First-principles data

β-gallia (C2/m), F(i) defect by HSE06 hybrid DFT (remark: the guest may have taken a host atom's site) => nearest-neighbour F–Ga distance, charge state +3 1.96 angstrom, nearest-neighbour F–Ga distance, charge state +2 1.94 angstrom, nearest-neighbour F–Ga distance, charge state +1 1.94 angstrom
gas-phase dissociation MoO2Cl2(py) → MoOCl2(py) + O, py: pyridine by r2SCAN-D4//ωB97X-D3(BJ) (remark: not checked against measurements; a ground state's spin is unsure) => bond dissociation energy at 0 K 5.86 eV
monoclinic HfO2 (P21/c), Os on Hf's site, net spin 3 μB at charge +1 and 2 μB at charge 0 by HSE06 hybrid DFT (remark: the host also self-traps holes; such energies were too low in their lab check) => vertical photoluminescence energy for hole capture at charge 0 1.84 eV, E_opt (vertical), hole photoionization to the valence band from charge +1 3.51 eV
reaction Ru(chd)(CO)3(g) → Ru(s) + chd(g) + 3 CO(g), chd: 1,3-cyclohexadiene by ωB97M-V with measured sublimation enthalpies (remark: this method missed its lab check) => change in enthalpy on reaction, ΔH, at 298 K 1.26 eV
Rh growth on Rh(111) by thermal ALD with alternating pulses of Rh(acac)3 and H2O, doses: 10 Pa for 2 s then 100 Pa for 10 s, with 5 s purges, acac: acetylacetonate by a mean-field microkinetic model on optB88-vdW//rev-vdW-DF2 (worse than guessing on published processes) (remark: this model missed its lab check; the model has no sink for the precursor's carbon, so any that stays limits growth; self-limited growth) => net Rh loading per cycle at T = 300 °C 0.79 atoms/nm², net Rh loading per cycle at T = 400 °C 0.89 atoms/nm²
Si substituting for Al at the coincidence interface of NiAl(110) with Si-terminated 3C-SiC(111), 1.16 nm² of interface per solute atom, surface cell ratio 10:14, relative rotation 10.9°, residual SiC strain 1.4% / -0.6% by r2SCAN meta-GGA (remark: this method missed its lab check; an idealized interface, with no sites tried inside the SiC) => ΔW_sep per solute atom (Rice-Wang), solute on the NiAl fracture surface, negative for embrittlement 0.24 eV, solute-induced change in the work of separation per unit area, with the solute left on the NiAl fracture surface 0.03 J/m^2
HCl adsorbed on amorphous InGaZnO4 with 6.9 OH per nm², coverage 0.86 per nm², intact by RPA@PBEsol//r2SCAN+rVV10 (remark: not checked against measurements; one small patch, and a learned potential made the glass; the surface is metastable, as it has a lower form; at best metastable, as a reacted form is lower in r2SCAN+rVV10) => adsorption energy E_ads (negative = exothermic) -0.19 eV
4H-silicon carbide, vanadium-for-silicon substitution, 4H, Si(k) site, q = +1, free-carrier scattering neglected, directionally averaged by r2SCAN + T-matrix and Boltzmann transport (remark: this method missed its lab check on dopants that give free carriers; the defect's scattering is probably a little low) => defect density threshold for 10% suppression of κph at T = 300 K 8.9e+18 cm⁻³, defect density threshold for 50% suppression of κph at T = 300 K 1.7e+20 cm⁻³
reaction CH* → C* + H* on Al/Sc-terminated Al3Sc(111) precovered with 14.6 N per nm², simulation cell of 1.16 nm² in the surface plane by rev-vdW-DF2 (remark: this method missed its lab check on clean surfaces' barriers; the layer has a lower arrangement that the search missed; the barrier may be too high, as the path starts above the reactants' lowest state; the surface itself rearranges; counts from the reactant's rearranged layer; may include a further rebuilding of the surface) => difference in gas-referenced transition-state energy between the covered and clean surfaces (covered − clean) -0.11 eV
gas-phase dissociative ionization e⁻ + GeHMe2Cl → GeMe2Cl + H⁺ + 2 e⁻ by B2GP-PLYP-D3(BJ)//ωB97X-D3(BJ) (remark: not checked against measurements) => thermochemical onset at 0 K 17.05 eV
first intermediate in the aqueous cleavage of the Si-C bond of SiF3-CH3 (a cluster model of a low-k organosilicate) by OH⁻, 4 further explicit waters, etchant at 1 mol/L, associative path; at this point: adduct by ωB97M-V/SMD//B3LYP-D4 => WBI of the Si–C bond to the leaving group 0.78, net atomic charge of the silicon centre from intrinsic atomic orbitals 1.90 e, leaving C atom charge (IAO) -0.94 e, Wiberg bond index (WBI) for the new Si-O bond 0.69
aqueous cleavage of the Si-F bond of Si(OSiH3)3-F (a cluster model of fluorinated SiO2) by water (helped by F⁻), 1 M etchant, 3 more waters treated explicitly, associative channel by ωB97M-V/SMD//B3LYP-D4 (remark: this method missed its lab check) => relative Gibbs energy of the post-reaction complex (25 °C, separated reactants as zero) 23.9 kJ mol⁻¹
parallel bilayer of Bi2Se3 on InSe in AbbA CaBcA stacking, stacking listed bottom to top, anions in uppercase, layers strained to a common in-plane lattice constant by rev-vdW-DF2 (remark: not checked against measurements) => valence-band maximum (VBM) vs. vacuum above the slab -5.772 eV, CB edge position vs. top vacuum level -5.108 eV
bare Ge(111), with adatoms and rest atoms (2×2), surface Ge atom (bonded to 4 Ge; level with the surface's top heavy atom; one of 3 alike) by r2SCAN ΔSCF on r2SCAN+rVV10 geometries (remark: the real surface's full reconstruction is left out; a 3p hole stands in for the 3d one) => binding energy Eb of the germanium 3d5/2 level with respect to the vacuum level on a scale anchored to one measured peak 33.83 eV, Ge 3d5/2 core-level shift with respect to the substrate line 0.00 eV, Ge 3d5/2 core-level shift excluding final-state screening, relative to the same line of the substrate 0.10 eV, Ge 3d5/2 XPS shift due to final-state effects, measured from the substrate's own peak -0.10 eV
clean NiAl(110), surface Al atom (bonded to 6 Ni and 2 Al, and to N of the adsorbate; 0.3 Å above the adsorbate-free surface's top heavy atom; one of 2 alike) beside intact adsorbed SiMe2(NMe2)2, adsorbed at an areal density of 1.08/nm² by r2SCAN ΔSCF on r2SCAN+rVV10 geometries (remark: its lab check passed, but had no case like this) => Al 2p3/2 core-level shift with respect to the substrate line 0.25 eV, Al 2p3/2 core-level shift excluding final-state screening, relative to the same line of the substrate 0.44 eV, Al 2p3/2 XPS shift due to final-state effects, measured from the substrate's own peak -0.19 eV
Si dangling bond (backed by three C) with N in place of the Si near the interface of Al2O3 on 4H-SiC(0001), 0.9 Å from the Al2O3/4H-SiC(0001) Si-face interface (interface 1), on the 4H-SiC side by HSE06 hybrid DFT (remark: one site in one model; a metastable level; this method missed its lab check) => Et − Ev (0/-1), 4H-SiC 3.12 eV, Et − Ev (-1/-2), 4H-SiC 3.04 eV
Ga-substituted m-phase ZrO2 (P21/c) with a Ga cation fraction of 12.5% and a compensating O-vacancy fraction of 3.12%, εxx = εyy = -2% referred to the polar phase's (001) plane, this phase's own lowest-energy orientation, one SQS realization, Zr28Ga4O62 by r2SCAN+rVV10 (remark: not checked against measurements) => shortest cell edge in the pseudocubic setting 4.942 angstrom, second-longest pseudocubic lattice parameter 5.157 angstrom, long-axis lattice parameter of the pseudocubic cell 5.308 angstrom
AlB2 (P6/mmm), (10-11) top surface, current along [-12-10], single crystal with fully diffuse surfaces by r2SCAN + a Boltzmann size-effect model (remark: not checked against measurements; its bulk resistivity comes from a calculation that missed its lab check) => thin-film resistivity at 295 K and 5 nm thickness 13.5 uOhm cm, thin-film resistivity at 295 K and 10 nm thickness 9.32 uOhm cm, thin-film resistivity at 295 K and 20 nm thickness 6.90 uOhm cm
non-crystalline In2O3, In atom (bonded to 5 O at 2.08 to 2.31 Å), sample 3, generated by quenching, no defect introduced by r2SCAN meta-GGA (remark: such values missed their lab check, which had only other elements; a learned potential made the glass) => ¹¹⁵In C_Q -228 MHz, EFG tensor asymmetry 0.06
initially bare TiN(100), then modified (N replaced by 3 F: 1.4 per nm²), recoil ejection of F from the surface, single trajectory, topmost F bonded to 1 surface Ti atom and given 6.491 eV of kinetic energy along the outward normal, 0.71 nm² supercell, T = 0 K by r2SCAN molecular dynamics (remark: the fragment may still share charge with the slab where its flight was stopped) => F restoring force (t = 6.87 fs) 3.09 eV/Å, F restoring force (t = 14.75 fs) 2.31 eV/Å, F restoring force (t = 22.35 fs) 1.67 eV/Å, F restoring force (t = 32.77 fs) 0.97 eV/Å, F restoring force (t = 44.36 fs) 0.41 eV/Å
hcp Co (P63/mmc), Zn on Co's site by GGA-PBEsol (remark: the same calculation in RPBE missed its lab check) => relaxation volume 1.9 Å3, slope of the defect formation energy versus biaxial strain in the (001) plane (tensile positive) -39 meV/%, formation energy change per unit tensile strain under [100] uniaxial stress -11 meV/%
[Zn(C4H4O4)(H2O)5](aq), octahedral, singlet, ligand bound by 1 carboxyl O; ligand, in any protonation state: succinate by B3LYP-D4/C-PCM with no outer waters => bond distance between the zinc centre and the carboxyl O donor atom 2.074 angstrom, r_min(Zn–O_water) 2.135 angstrom, max. zinc–water bond length r(Zn–Ow) 2.153 angstrom
[Cu(C4H4NO2)(H2O)](aq), linear, singlet, ligand bound by 1 amide N; ligand, in any protonation state: succinimidate by B3LYP-D4/C-PCM with no outer waters => highest harmonic vibrational frequency 3800 cm-1
gas-phase dissociation SiHEt → SiEt + H by ωB97M-V//ωB97X-D3(BJ) (remark: not checked against measurements) => bond dissociation energy at 0 K 3.26 eV